Calculated properties

CaSiO2S [No. 99]; LAK; electron effective mass m* 0.34 m_0